crystal & space group & system & functional & remark & result \\
\hline
rock salt Al0.67Sc0.33N with As on 8.33% of the anion sites & - & stress-free, one quasi-random Al32Sc16N44As4 cell & HSE06 on r2SCAN+rVV10 geometries & the same calculation in r2SCAN+rVV10 missed its lab check & ΔE relative to wurtzite 250.5 meV per formula unit \\
germanium monovacancy near the interface of GeO$_2$ with the (001) face of germanium & - & 8.4 Å into the Ge from interface 2, at a site bonded to 4 Ge & HSE06 & one site in one model & M$_{tot}$ (spin) for charge state -3 1 Bohr magnetons; R$_{min}$(Ge-Ge) across the vacancy (charge -3) 3.01 Å; largest Hirshfeld-projected spin on any one atom, an Ge atom, charge state -3 0.17 Bohr magnetons \\
amorphous silicon oxyfluoride (SiOF) whose F atomic fraction is 7% (represented by Si$_{36}$F$_8$O$_{68}$) & - & reaction Si-O + HBr → Si-Br + H-O of one molecule with one Si-O bond, at one 1.62 Å bond picked as typical, with the attacked Si bonded to 4 O, and the leaving O to 2 Si at an angle of 142° to the bond, with the molecule beside it, before it reacts & r2SCAN+rVV10 & the glass is a bond-switching model & q$_{Bader}$(attacked Si) 3.28 e; atoms-in-molecules (AIM) net charge of the leaving oxygen -1.63 e; net Bader charge on the reacting molecule's Br -0.16 e; transferred-H Bader charge 0.19 e \\
ordered Hf$_{0.5}$Zr$_{0.5}$O$_2$ & Pc, #7 & hydrogen–tungsten complex (H$_\text{i}$–W$_\text{Hf}$), net spin 1 μB at charge +2 and 2 μB at charge +1, in a metastable form at charge +2 & HSE06 & the pair isn't bound at some charges & mass-weighted displacement ΔQ between charge states +2 and +1 1.34 amu^½ Å; ΔR$_{max}$ between charge states +2 and +1 0.09 Å \\
wurtzite gallium(III) nitride & P6$_3$mc, #186 & vacancy–phosphorus complex (V$_\text{Ga}$–P$_\text{N}$), net spin 1 μB at charge 0 and 0 μB at charge -1 & DD-r2SCAN & the same atoms are lower as another defect; it has rearranged away from the named sites; a lower electronic state was found; such values missed their lab check & structural relaxation energy of the q = 0 state from the atomic positions of the q = -1 state 2.12 eV; structural relaxation energy of the q = -1 state from the atomic positions of the q = 0 state 1.00 eV \\
In-Ga-Zn oxide (amorphous, 1:3:6 metal atomic ratio) & - & Ga atom (bonded to 4 O; 2.81 Å from the defect) at an O vacancy with one H 2.5 Å away (charge -1; as H on metal; the missing O was bonded to 1 Ga and 2 Zn; the metals nearest to the vacant site are Zn at 1.3 Å, Ga at 1.7 Å, Ga at 2.8 Å, Zn at 2.9 Å and Zn at 3.4 Å) & LAK on r2SCAN geometries & such values missed their lab check; a learned potential made the glass; metals trap two of the electrons, and in HSE06 such forms are almost never as stable as charge +1 & gallium-71 quadrupolar coupling C_Q 11.1 MHz \\
amorphous SiO2 with 4.1 F per nm² & - & C atom (bonded to 3 H and C; one of 8 alike) of intact adsorbed Hf(NEt2)4, coverage 0.69 per nm² & HSE06 ΔSCF on r2SCAN+rVV10 geometries & not checked against measurements; one small patch, and a learned potential made the glass; the surface is metastable, as it has a lower form & core-level C 1s binding-energy shift (relative to C bonded to 3 H and C in gaseous Hf(NEt2)4) 0.42 eV \\
zinc-blende SiGe & F-43m & Cu on Si's site, an ordered alloy, net spin 0 μB at charge -1 and 1 μB at charge -2 & r²SCAN & the spin is unsure; such values missed their lab check & emission linewidth at 0 K for electron capture by the -1 charge state 0.07 eV; 0 K emission peak width (FWHM) for capture of a VBM hole by the -2 charge state 0.06 eV \\
tantalum monocarbide & Fm$\bar{3}$m, #225 & interstitial argon (Ar$_\text{i}$), another low site, Ar takes a site of C and pushes that atom out, Ar next to 6 Ta and 6 C, host C displaced off the lattice sites, 0.40 Å from the nearest ideal C site & r²SCAN & - & smallest ħω of the three localized Ar modes in a rigid host lattice 36 meV; energy quantum of the second-highest of the three localised argon vibrations with the host held fixed 38 meV; highest vibrational mode energy ħω of Ar (host atoms fixed) 44 meV \\
reaction Ni(CH2CHCH2)* → Ni* + CH2CHCH2* on Ni/Si-terminated NiSi(010) (axes b < a < c) & - & - & harmonic transition-state theory on rev-vdW-DF2 & this method missed its lab check on barriers; only an estimate, as no saddle converged & log₁₀ of the forward rate constant k$_f$ (s⁻¹) at 200 °C 5.2; log₁₀ of the forward rate constant k$_f$ (s⁻¹) at 300 °C 6.6; log₁₀ of the forward rate constant k$_f$ (s⁻¹) at 400 °C 7.6; 300 °C reverse rate constant per site at unit coverages, log10(k/s⁻¹) 7.0 \\
amorphous Ga-Zn mixed oxide with a molar Ga-to-Zn ratio of 1:2 & - & Ga atom (bonded to 4 O at 1.83 to 1.92 Å), defect-free, quenched sample 3 & LAK on r2SCAN geometries & such values missed their lab check; a learned potential made the glass & gallium-71 quadrupolar coupling C_Q 11.4 MHz \\
Zn-on-Hf substitutional defect near the amorphous HfO$_2$/amorphous In$_3$GaZn$_2$O$_8$ heterointerface & - & 1.7 Å into the amorphous HfO2 from interface 2, at a site bonded to 6 O & HSE06 & one site in one model; involves a charge at which the stack's own anions bond to each other; not converged with the cell's size; this method missed its lab check & (0/-2) charge transition level above the VBM of amorphous HfO$_2$ 1.64 eV; CTL (0/-2) depth below the a-HfO$_2$ CBM 3.92 eV \\
ordered Ga$_{0.75}$Al$_{0.25}$P & P$\bar{4}$3m, #215 & substitutional ruthenium on the gallium site (Ru$_\text{Ga}$), an ordered alloy & HSE06 & - & highest stable charge state 1 e \\
t-HfO$_2$:Be (P42/nmc) with 3.12% Be on the cation sublattice and 1.56% charge-compensating V_O on the O sublattice & - & clamped to the polar phase's (001) plane at -2% biaxial strain, in its own lowest orientation, one quasi-random Hf31BeO63 cell & r2SCAN+rVV10 & the tetragonal cell is distorted, and is tetragonal only on average & mean biaxial stress (tension positive) -7.8 GPa \\
interstitial-type O defect near the boundary of non-crystalline Al$_2$O$_3$ on non-crystalline In$_3$GaZn$_2$O$_8$ & - & 2.3 Å into the amorphous Al2O3 from interface 1, bonded to 2 O at charge +2, bonded to 1 Al + 1 In + 1 Zn at charge -2 & TASK & one site in one model; the glass itself may hold the carrier; the defect moves or rebonds away from this site; its depth differs with its charge; the same calculation in HSE06 missed its lab check & (+1/0) charge transition level above the VBM of amorphous In$_3$GaZn$_2$O$_8$ 0.11 eV; (0/-2) charge transition level above the VBM of amorphous In$_3$GaZn$_2$O$_8$ 0.63 eV \\
fluorine substituting for oxygen in amorphous indium gallium oxide with In:Ga = 1:5 & - & at an O site originally bonded to Ga at 1.82 Å, Ga at 1.85 Å, In at 2.13 Å & r²SCAN & a learned potential made the glass; not checked against measurements; one site in one model & Fermi level, counted upwards from the conduction band minimum, at which the ion takes two electrons and parts into a neutral O vacancy and a distant ion (charge +1) 0.37 eV \\
In-Ga-Zn oxide (amorphous, 10:1:1 metal atomic ratio) & - & O atom (bonded to 2 In and 1 Zn; 2.65 Å from the defect) at interstitial H (charge -1; as H on metal; nearest metals In at 1.9 Å, In at 2.0 Å, Zn at 2.5 Å, In at 3.0 Å and In at 3.6 Å) & LAK on r2SCAN geometries & such values missed their lab check; a learned potential made the glass; usually not the lowest form at this charge & ¹⁷O quadrupolar coupling constant C_Q -4.76 MHz \\
AlN(10$\bar{1}$0)-supported Nb_4 cluster (bare support) & - & unreacted with the surface & rev-vdW-DF2 & the same calculation in r2SCAN+rVV10 missed its lab check; the flat form isn't level & relative energy of the upright or heaped isomer with respect to the flat-lying isomer 0.88 eV \\
hydroxylated monoclinic HfO2(-111), with 2.3 terminal OH and 2.3 bridging OH per nm² & - & band of the Mo-O stretch of O bonded to Mo (one mode per cell) at the reacting site before the step O-MoF5* + H2O → O-MoF4(OH)* + HF (earlier: MoF6 binds at O-H and loses F as HF), 1.3 nm² cell & r2SCAN+rVV10 & not checked against measurements; other bonds also changed, which the equation doesn't show & IR intensity per cell with the field normal to the surface 14 km/mol \\
MoS2 & - & recoiling Mo atom, 2H polytype, bonded to 6 S, 150-atom cell at 0 K, at r2SCAN+rVV10's lattice, kicked about 3° off the line of one of its bonds, away from that neighbour, 42° from pointing at a bonded neighbour, 47° from the c axis, on a line that passes 1.3 Å from the S atom 3.8 Å ahead & r2SCAN molecular dynamics & - & peak kinetic energy of the most energetic secondary recoil for a primary recoil of 6.91 eV 1.0 eV; peak kinetic energy of the most energetic secondary recoil for a primary recoil of 11.9 eV 2.4 eV; peak kinetic energy of the most energetic secondary recoil for a primary recoil of 14.3 eV 2.6 eV; peak kinetic energy of the most energetic secondary recoil for a primary recoil of 17.2 eV 3.3 eV; peak kinetic energy of the most energetic secondary recoil for a primary recoil of 20.6 eV 3.2 eV; peak kinetic energy of the most energetic secondary recoil for a primary recoil of 24.8 eV 3.9 eV \\
amorphous Ga-Zn mixed oxide with a molar Ga-to-Zn ratio of 1:1 & - & Ga atom (neighbours O at 1.82, 1.93 and 1.94 Å; H at 1.54 Å; nearest metal Zn at 3.09 Å; 1.54 Å from the defect) at an O vacancy holding one H (charge +1; as H on metal; the missing O was bonded to 2 Ga and 1 Zn; nearest metals Ga at 1.8 Å, Ga at 2.7 Å, Zn at 3.0 Å, Zn at 3.5 Å and Ga at 3.6 Å) & r²SCAN & not checked against measurements; a learned potential made the glass; without the cell's charged background, about 0.2 eV higher per unit of positive charge; with the core hole its sign may differ & initial-state chemical shift of the Ga 1s binding energy from its mean in the defect-free film 0.56 eV; Ga 1s binding energy shift without final-state effects, relative to the same atom in the absence of the defect 0.18 eV \\
inward transport of atomic sulfur at the NbSi$_2$ (10$\bar{1}$2) facet terminated by silicon & - & 1.0 S atoms/nm², from its most stable site on the surface to that up to 2.15 Å deep & RPBE on rescaled rev-vdW-DF2 geometries & not checked against measurements; a lower route may have been missed; the saddle leads to a state with a displaced host atom & overall energy barrier without zero-point correction 5.29 eV \\
MoOF$_4$* → MoF$_4$* + O* on Mo(110) already carrying 10.7 × 10¹⁴ CO/cm² & - & 1.12 nm² cell & harmonic transition-state theory on rev-vdW-DF2 & this method missed its lab check on clean surfaces' barriers; a ligand has nearly left the adsorbed molecule; the barrier may be far too high, as the path may not begin at the reactant's lowest pose; the saddle has no imaginary mode on a rigid slab; may be too fast, as any rise to the separated fragments isn't counted & log₁₀ of the forward rate constant k$_f$ (s⁻¹) at 200 °C 5.9; log₁₀ of the forward rate constant k$_f$ (s⁻¹) at 300 °C 7.0; log₁₀ of the forward rate constant k$_f$ (s⁻¹) at 400 °C 7.9 \\
amorphous InGaZnO4 of low density (5.53 g/cm³) & - & Ga atom (neighbours O at 1.83, 1.88 and 1.94 Å; H at 1.56 Å; nearest metal Zn at 3.02 Å; 1.56 Å from the defect) at an O vacancy with one H 2.7 Å away (charge -1; as H on metal; the missing O was bonded to 1 Ga and 2 Zn; the metals nearest to the vacant site are Ga at 1.4 Å, Zn at 1.8 Å, Ga at 2.9 Å, Zn at 3.4 Å and Ga at 3.7 Å) & HSE06 on r2SCAN geometries & such values missed their lab check; a learned potential made the glass; metals trap two of the electrons, and in HSE06 such forms are almost never as stable as charge +1 & gallium-71 quadrupolar coupling C_Q 34.4 MHz; EFG tensor asymmetry 0.56 \\